compound & space group & case & method & remark & defect formation energy E^f for a mid-gap Fermi level [eV] \\
\hline
Bi3InSn2Se8 & C2/m, #12 & point defect V_Bi, Wyckoff position 2a at (0, 0, 0), chemical potentials most favourable to the defect & r²SCAN+rVV10 with HSE06 band edges & further charges may be stable & 1.07 \\
Y5ScN6 & C2/m, #12 & point defect V_N, Wyckoff position 8j (0.24, 0.34, 0.75), chemical potential limit giving the lowest defect formation energy & r²SCAN with HSE06 band edges & further charges may be stable; Its formation energy is below zero at every Fermi level, so either the crystal takes up this defect in bulk, or a competing phase that would limit it isn't listed & -2.08 \\
Ge4Se9 & Pca21 & I on Se's site, site 4a at 0.15 0.3 0.09, in the growth that favours it most & r²SCAN+rVV10 with HSE06 band edges & - & 2.07 \\
CuP10 & P-1, #2 & point defect H_i, in the growth environment that most promotes this defect & r²SCAN+rVV10 with HSE06 band edges & - & 1.44 \\
Cu2WO4 & P-1, #2 & point defect Zn_Cu, 2i site at (0.22, 0.7, 0.4), under the growth conditions most favorable for the defect & r²SCAN with HSE06 band edges & - & 1.33 \\
K4Er3ScO8 & R-3m & Ho on Er's site, in the growth that favours it most & r²SCAN with HSE06 band edges & - & 0.03 \\
zircon-type YAsO4 & I4_1/amd, #141 & point defect Cl_O, in the growth environment that most promotes this defect & r²SCAN with HSE06 band edges & further charges may be stable & 2.48 \\
YPSe3S & P-1, #2 & point defect F_Se, 2i site at (0.08, 0.04, 0.73), under the growth conditions most favorable for the defect & r²SCAN+rVV10 with HSE06 band edges & - & 1.32 \\